Simulation summary

Calculations on diffusion of subsurface Cl toward the Al-terminated RuAl(100) surface (1.4 Cl atoms/nm², from its most stable site 2.15 to 4.3 Å deep to that up to 2.15 Å deep) with RPBE + harmonic transition-state theory on rescaled rev-vdW-DF2 geometries and vibrations (remark: not checked against measurements; the saddle leads to a state with a displaced host atom) yield a log10 of the rate constant in s⁻¹ (200 °C) of 5.6, a log10 of the rate constant in s⁻¹ (300 °C) of 6.9 and a log10 of the rate constant in s⁻¹ (400 °C) of 7.8.

Calculations on hexagonal Ti₆Si₂B in P6̄2m, No. 189 (r2SCAN structure) with HSE06 + Boltzmann transport with a constant mean free path (remark: the same calculation in r2SCAN missed its lab check; so anisotropic that a polycrystal's value can lie far from the mean) yield an ordinary weak-field Hall coefficient at 295 K (negative if electron-like) (field along a) of 1.95 ×10⁻¹⁰ m³/C, an ordinary weak-field Hall coefficient at 295 K (negative if electron-like) (field along c) of 11.8 ×10⁻¹⁰ m³/C and an ordinary weak-field Hall coefficient at 295 K (negative if electron-like) (averaged over directions) of 5.22 ×10⁻¹⁰ m³/C.